Computed values

clean monoclinic HfO2(-111) slab, surface Hf atom (bonded to 6 O, and to F of the adsorbate; 1.1 Å below the adsorbate-free surface's top heavy atom) beside intact adsorbed ClF3, 0.76 nm⁻² coverage by r²SCAN on r²SCAN+rVV10 geometries (remark: at best metastable, as a reacted form is lower) → Bader charge of Hf (ground state) 2.66 e, Bader charge of Hf (with the core hole, counting its charge) 2.81 e